DFT results

Within r²SCAN, the (010) surface plane of orthorhombic Pt4Pd3 in Immm, #71 (d_slab = 7.8 Å) is found to have a surface energy of 1.9 J/m².

A neutral gallium-on-aluminum antisite defect (Ga_Al) (site 1 of 3) in trigonal ScGa2Al3N6 in P3m1, #156 (calculated in a cell of 36 atoms) was studied in DD-r2SCANH, where its theoretical widest gap near the Fermi level equals 4.635 eV and its theoretical gap between filled and empty levels equals 4.635 eV.

The (001) surface plane of monoclinic BaTiO3 in P2_1/m, #11 (d_slab = 6.3 Å) was studied in GGA-PBEsol, where its electron affinity equals 1.5 eV. In the lab, BaTiO3 (P4mm) shows an electron affinity of 3.82 eV.

The (11-20) surface of Al2NP in R3m (3.5 Å film) was studied in LAK, where its ionization potential equals 6.2 eV.